DFT results

crystal  space group  system  theory  remark  result
adsorbed AlH(CH3)2 on the aluminum-terminated (110) surface of Al3Ta already bearing 3.6 N(CH3)2 per square nanometer  -  1.4 nm² surface supercell  rev-vdW-DF2  -  minimum Al-Al bond length between adsorbate and surface 2.63 Å; nearest surface Ta distance from adsorbate Al 2.83 Å; nearest surface Al distance from adsorbate C 2.21 Å; nearest surface Al distance from adsorbate H 1.74 Å; max. Al-C bond length (adsorbate) 2.23 Å; intramolecular Al–H bond length of the adsorbed species 1.81 Å
cyclo[CCCHCHCH] adsorbed on Si-terminated PtSi(011) (axes b < a < c) precovered with 12.7 Pt per nm²  -  1.58 nm² surface supercell  RPBE//rev-vdW-DF2  the same calculation in rev-vdW-DF2 missed its lab check on clean surfaces; the surface itself rearranges; the layer rearranges into a lower form than its reference; the layer is metastable  formation energy relative to CH4(g) and H2(g) 7.98 eV; E_ads − E_ads(clean surface), positive if weaker 0.90 eV
TS3 (aq.) for breaking the Hf-O bond of cluster Hf(OH)3-OHf(OH)3 (modelling HfO2) with H2O2, its O-O bond intact  -  3 further explicit waters, etchant at 1 mol/L, a path on which the metal first binds the new group; at this point: H transfer  ωB97M-V/SMD//B3LYP-D4  -  Hf-O Wiberg bond order (bond to the leaving group) 0.46; partial charge on the central Hf from IAO population analysis 1.68 e; partial charge on the leaving oxygen from intrinsic atomic orbital analysis -0.82 e
C vacancy (V_C) near the SiO2/4H-SiC(1-100) interface  -  4H-SiC side of interface 2, depth 1.2 Å, site with 4 Si neighbors  TASK  one site in one model; a metastable level in HSE06; the same calculation in HSE06 missed its lab check  (+1/0) charge transition level above the VBM of 4H-SiC 1.06 eV; (0/-1) charge transition level above the VBM of 4H-SiC 2.68 eV
gallium zinc oxide (amorphous, 1 Ga per 1 Zn)  -  Ga atom (neighbours O at 1.82, 1.82, 1.84 and 1.89 Å; nearest metal Ga at 3.03 Å), defect-free, melt-quenched sample 5  HSE06 ΔSCF on r2SCAN geometries  not checked against measurements; a learned potential made the glass  Ga 2p XPS binding energy shift vs. the mean over Ga atoms in the defect-free film 0.07 eV
MoC  P-6m2  Hf migration by the vacancy mechanism, on Mo's site, paired with a vacancy of Mo  RPBE on r2SCAN geometries  not checked against measurements; activation energies built on it missed their lab check  in-plane migration barrier, (001) plane 2.94 eV; upper bound on the barrier to 3D long-range migration, Em 3.02 eV; highest saddle-point energy for solute jumps, relative to the most stable solute–vacancy pair 1.68 eV
zincblende indium phosphide  F-43m, #216  S(P)-V(In) pair, energetically preferred configuration in each charge state  HSE06  -  relaxation volume in charge state -2 with the Fermi level at the valence band maximum -17.8 Å3; ΔV_rel (q = -2, EF = EC) -46.2 Å3; dE_f/dε_∥ ((001) biaxial strain, tension positive, charge state -2, EF = E_VBM) 72 meV/%; lowest slope of formation energy vs. tensile strain among defect orientations, uniaxial stress along [110], charge -2, Fermi level at the valence band maximum 31 meV/%; max. dE_f/dε over orientations (uniaxial stress ∥ [110], tensile ε > 0, q = -2, EF = E_VBM) 40 meV/%
Y-substituted Pbca Hf0.5Zr0.5O2 (antipolar orthorhombic), Y/(all cations) = 12.5%, compensating O vacancy site fraction = 3.12%  -  epitaxially strained to the (001) plane of the polar phase at 0% biaxial strain, in its own lowest-energy orientation, single Hf14Zr14Y4O62 SQS  r2SCAN  not checked against measurements  film energy relative to the polar orthorhombic phase (Pca2_1) film 0.3 meV per formula unit
bare wurtzite ZnO(10-10)  -  reaction SiH2Cl2 → SiH2Cl* + Cl* (dissociative adsorption), 1.34 nm² surface cell  HSE06-D3(BJ)//r2SCAN+rVV10  the path is probably at a poor site  calculated band gap Eg of the thin slab with its surface states in the product-adsorbed configuration 2.55 eV
aqueous cleavage of the Si-O bond of Si(OH)3-OGe(OH)3 (a cluster model of SiGe's oxide) by HO2⁻ (keeping its O-O bond)  -  extra explicit waters: 3, etchant: 1 M, mechanism: associative  ωB97M-V/SMD//B3LYP-D4  this method missed its lab check; the change with temperature is unreliable  effective activation Gibbs energy at 80 °C (maximum rise above the lowest preceding minimum, reactants included) 55.6 kJ/mol; log10 k (Eyring, per bond, k in s⁻¹, 80 °C, 1 M etchant) 4.6
planar-constrained hexagonal h-GaN with 16.7% of the cations replaced by Ca and 16.7% by Hf  -  pinned to the wurtzite polymorph's (0001) surface mesh, biaxial in-plane strain of +2%, cation disorder from a single Ga32Ca8Hf8N48 SQS  PBEsol  the same calculation in HSE06 missed its lab check  calculated band gap (counting any defect levels) 1.32 eV
adsorbed W monomer on compressively strained Au(111) (1.5%, biaxial)  -  -  PBEsol  the same calculation in r2SCAN+rVV10 missed its lab check on metal adatoms; the adatom is metastable, as it's lower once it enters or rearranges the surface  E_ads (vs. isolated atom, negative = bound) -3.481 eV